{"formula": "α-quartz SiO2", "sg": "No. 154", "case": "N-P pair (N_O–P_Si), charge +1, spin 1/2, about C1 symmetry, nucleus: N with 1 P at 1.62 Å and 1 Si at 1.75 Å, part of the defect and with the most spin", "xc": "HSE06 hybrid DFT", "remark": "the sign means little, as η is near 1", "C_Q(¹⁴N) [MHz]": 5.20, "nuclear quadrupole coupling asymmetry η": 0.95}
{"formula": "amorphous InGaZnO4 cooled from the melt at 270 K/ps", "case": "Zn atom (bonded to 5 O; 2.93 Å from the defect) at interstitial H (charge +1; as a hydroxyl; nearest metals Ga at 2.5 Å, Ga at 2.6 Å, Ga at 2.7 Å, In at 2.8 Å and Zn at 2.8 Å)", "xc": "r2SCAN meta-GGA", "remark": "such values missed their lab check; a learned potential made the glass", "electric quadrupole interaction constant C_Q(⁶⁷Zn) [MHz]": -12.8, "asymmetry parameter of the nuclear quadrupole interaction": 0.82}
{"formula": "amorphous HfO2 with 6.7 OH per 100 Å² of surface", "case": "reaction C2H3O2* + H2 → AcOH + H* at a full inhibitor layer of acetic acid (bound by AcOH + OH* → C2H3O2* + H2O; 6.7 per nm²), simulation cell cross-section 1.19 nm²", "xc": "HSE06-D3(BJ)//r2SCAN+rVV10", "remark": "r2SCAN+rVV10 missed its lab check on layers' densities and losses; an approximate top, which may be no true saddle; an unconfirmed saddle; one patch of a glass that a learned potential made", "reaction barrier from the adsorbed state [eV]": 1.94, "TS energy relative to separated reactants [eV]": 1.83}
{"formula": "H-covered Si(001)-2×1, strained by +1.5% in its plane", "case": "reaction H* + H* → H2(g) (recombinative desorption) at the two atoms of one dimer (Si-H and Si-H), 2.44 nm² cell", "xc": "transition-state theory on r2SCAN+rVV10", "remark": "this method missed its lab check on barriers", "log10 of the rate constant in s⁻¹ at 400 °C": -6.2, "log10 of the rate constant in s⁻¹ at 600 °C": -1.7, "log10 of the rate constant in s⁻¹ at 800 °C": 1.2, "log10 of the rate constant in s⁻¹ at 1000 °C": 3.1}
{"formula": "C2H4* → 2 CH2* on Ru(0001)", "xc": "optB88-vdW//rev-vdW-DF2", "remark": "not checked against measurements", "reaction energy relative to isolated adsorbed species, without coadsorbate interactions [eV]": -0.03}
{"formula": "NiGa intermetallic", "sg": "No. 221", "case": "glide on (112) with slip vector 1/2[11-1]", "xc": "PBEsol on r2SCAN geometries", "remark": "not checked against measurements; the energy rises all the way to the end", "unstable stacking fault energy γ_usf with relaxation only normal to the slip plane [mJ/m²]": 690}